Simulation summary

According to r2SCAN, of the electrons alone, at long wavelengths, MgHgSe2 (Pmn21) has an optical anisotropy Δn of 0.128 and a refractive index n of 2.593.